When the band of the wag of NH2 bonded to Hf and Si (mixed with the twist of NH2 bonded to Hf and Si; one mode per cell) at the reacting site after the step N-H* + HfCl4 → N-HfCl3* + HCl on β-Si3N4(10-10) with 4.5 NH2 and 4.5 NH per nm² (1.3 nm² cell) is calculated with PBEsol (remark: not checked against measurements; the product may have lower forms; rough, from few k-points), the infrared intensity (per cell, summed over both in-plane directions) is 140 km/mol.
We ran r2SCAN+rVV10 on rescaled r2SCAN geometries on I at a vacancy trap site in wolfram in #223 (the lowest of the inequivalent W sites, vacancies in equilibrium, under 1 bar of I2, if no compound forms) (remark: not checked against measurements) and found that its log10 of the solubility in I atoms per host atom (100 °C) is -71.4, its log10 of the solubility in I atoms per host atom (400 °C) is -41.7 and its log10 of the solubility in I atoms per host atom (800 °C) is -27.8.
We ran r2SCAN on the beryllium–zinc complex (BeAl–ZnAl) in wurtzite aluminium nitride (in its lowest form at each charge) (remark: the spin is unsure; not checked against measurements) and found that its transition level above valence band (0/-1) is 0.38 eV, its pressure coefficient of the transition level's height above the valence band (0/-1) is -11 meV/GPa and its pressure coefficient of the transition level's depth below the conduction band (0/-1) is 53 meV/GPa.
When a neutral N atom on Si's site in clean Si(001)-(2×1) whose top two atomic layers are Ge (2.36 nm² cell) is calculated with HSE06-D3(BJ)//r2SCAN+rVV10 (remark: r2SCAN+rVV10 missed its lab check; includes a rearrangement of the surface), the segregation energy from the ninth atomic layer to the third atomic layer (under a dimer row) (negative if favourable) is -0.93 eV, the segregation energy from the ninth atomic layer to the fourth atomic layer (between the dimer rows) (negative if favourable) is -0.07 eV, the segregation energy from the ninth atomic layer to the fourth atomic layer (under a dimer row) (negative if favourable) is -1.00 eV and the segregation energy from the ninth atomic layer to the sixth atomic layer (negative if favourable) is -0.04 eV.
We ran transition-state theory on HSE06-D3(BJ)//r2SCAN+rVV10 with a ωB97M-V cluster correction on the reaction O-Ta(OEt)4* + H2O → O-Ta(OH)(OEt)3* + EtOH (co-reactant's ligand exchange; following O-H* + Ta(OEt)5 → O-Ta(OEt)4* + EtOH; the grafted Ta is bonded to one O and one OH of the surface) on (101) face of α-cristobalite (SiO$_2$) bearing 4.9 single silanols (≡Si–OH) per square nanometre (1.63 nm² cell) (remark: r2SCAN+rVV10 missed its lab check on barriers; the products lie above the transition state) and found that its log10 of the rate of crossing the barrier in s⁻¹ (from the gas at 1 Torr, per free site, 400 °C) is 4.7, its log10 of the rate constant of crossing the barrier in s⁻¹ (from the adsorbed state, 100 °C) is 8.6, its log10 of the rate constant of crossing the barrier in s⁻¹ (from the adsorbed state, 200 °C) is 9.4, its log10 of the rate constant of crossing the barrier in s⁻¹ (from the adsorbed state, 300 °C) is 9.9 and its log10 of the rate constant of crossing the barrier in s⁻¹ (from the adsorbed state, 400 °C) is 10.3.
When a C atom (in C16H41N4Ta; bonded to 2 H, N and C; one of 6 alike) of reacted Ta(NtBu)(NEt2)3 (turned into C16H41N4Ta (with H2 from the slab, on O)) on amorphous Al$_2$O$_3$ bearing 7.2 OH groups per square nanometer (coverage 0.45 per nm²) is calculated with HSE06 ΔSCF on r2SCAN+rVV10 geometries (remark: its lab check passed, but had no case like this; one small patch, and a learned potential made the glass; the surface is metastable, as it has a lower form; other products may be lower), the core-level C 1s binding energy (from the vacuum level of the adsorbate-free surface, calibrated to one measured line) is 290.88 eV.
We ran binary-encounter-Bethe (BEB) theory on G0W0 levels//ωB97X-D3(BJ) on gaseous SbHCl2 (name: dichlorohydridoantimony) (remark: not checked against measurements) and found that its total electron-impact ionization cross section at 12 eV is 0.340 Å², its total electron-impact ionization cross section at 15 eV is 2.16 Å², its total electron-impact ionization cross section at 20 eV is 5.24 Å², its total electron-impact ionization cross section at 30 eV is 9.08 Å², its total electron-impact ionization cross section at 50 eV is 11.7 Å² and its total electron-impact ionization cross section at 70 eV is 11.8 Å².
When the second transition state in the aqueous cleavage of the Si-O bond of Si(OH)3-OSi(OH)2F (a cluster model of SiO2) by HF2⁻ (3 further explicit waters, etchant at 1 mol/L, associative path; at this point: Si-O breaks and H transfer) is calculated with B3LYP-D4/C-PCM, the Si-O distance (bond to the leaving group) is 1.954 Å and the magnitude of the imaginary frequency is 156 cm-1.
When the R3m phase of InGaZnO$_4$ with cerium impurities occupying 6.25% of the gallium lattice sites (7.7×10²⁰ per cm³) (crystal with Ga and Zn in separate layers, periodic array of neutral dopants, at the undoped r2SCAN lattice, no spin-orbit coupling) is calculated with LAK on r2SCAN geometries (remark: not checked against measurements; its carriers are neither clearly free nor bound), the mean energy of the third-lowest majority-spin Ce f level in the conduction band (above the valence band edge) is 5.22 eV, the bottom of the third-lowest majority-spin Ce f level in the conduction band (above the valence band edge) is 5.18 eV, the top of the third-lowest majority-spin Ce f level in the conduction band (above the valence band edge) is 5.22 eV, the filling of the third-lowest majority-spin Ce f level in the conduction band is 0.0 % and the share on Ce of the third-lowest majority-spin Ce f level in the conduction band is 87 %.
When substitutional Mg on the Si site at the Si-core 90° Shockley partial in the basal plane of carborundum in #186 (4H polytype, Burgers vector 1/3⟨1-100⟩, line along ⟨11-20⟩, glide plane (0001), core structure: glide set, with the single-period reconstruction, one defect per 12.3 Å of line) is calculated with HSE06 on r2SCAN geometries (remark: the same calculation in r2SCAN missed its lab check in Si; the clean core has a lower form, which was corrected for), the binding energy to the dislocation (positive if they attract, Fermi level 0.76 eV above the valence band) is 3.19 eV and the binding energy to the dislocation (positive if they attract, Fermi level 2.61 eV above the valence band) is 1.03 eV.
When C2H4 adsorbed on Si(100)-(2×1), with one F on each dimer atom (coverage 0.85 per nm², intact) is calculated with RPBE-D3//r2SCAN+rVV10 (remark: not checked against measurements; at best metastable, as a reacted form is lower in r2SCAN+rVV10), the adsorption energy (negative if bound) is -0.16 eV.
We ran rev-vdW-DF2 on N$_2$H$_4$* → 2 NH$_2$* on F-precovered Rh(111) (11.9 F/nm²) (1.01 nm² cell) (remark: this method missed its lab check on clean surfaces' barriers; the layer rearranges into a higher form than its reference, and a lower one may exist) and found that its reverse activation barrier from the separately adsorbed products is 1.43 eV.
When the step H$_2$O* → OH* + H* on COD-precovered Ru(0001) (1.3 COD/nm²) (1.59 nm² cell, cod: 1,5-cyclooctadiene) is calculated with rev-vdW-DF2 (remark: this method missed its lab check on clean surfaces' barriers), the activation barrier from the adsorbed reactant is 0.64 eV and the reverse activation barrier from the separately adsorbed products is 1.14 eV.
When the silicon–vacancy complex (SiY–VO) in cubic yttrium sesquioxide in #206 (charge 0, spin 1/2, on the Y site with 6 O at a mean 2.28 Å, about C1 symmetry, nucleus: Y with 5 O at 2.21 to 2.32 Å, 3.22 Å from the atom with the most spin) is calculated with PBEsol on HSE06 geometries (remark: this charge is never the stable one; the isotropic part lacks core polarization), the isotropic ⁸⁹Y hyperfine coupling a is 1.01 MHz and the axial ⁸⁹Y hyperfine coupling b (A∥ = a + 2b) is -1.81 MHz.
We ran optB86b-vdW on a bilayer of WSSe (Se-W-S from the bottom) on WSSe (S-W-Se from the bottom) sliding from AbA BcB to AbA CaC stacking (under a vertical pressure of 2 GPa, sites lettered from the bottom, anions in capitals) (remark: the same calculation in r2SCAN+rVV10 missed its lab check; sensitive to the choice of valence shells) and found that its width of a shear domain wall (Frenkel-Kontorova model) is 3.26 nm.
We ran r2SCAN+rVV10 on the reaction BH2* → BH* + H* (decomposition of an adsorbed fragment; the group's H moves to a surface C atom that is bonded to its site) at two bonded surface atoms (C-BH2 and bare C) on otherwise H-covered diamond(110) surface (1.07 nm² cell) (remark: other bonds change too; the surface rearranged as it relaxed) and found that its H-C distance at the transition state (a bond that the reaction forms) is 1.51 Å, its B-H distance at the transition state (a bond that the reaction breaks) is 1.32 Å and its lower bound on the transition state's imaginary frequency is 1166 cm-1.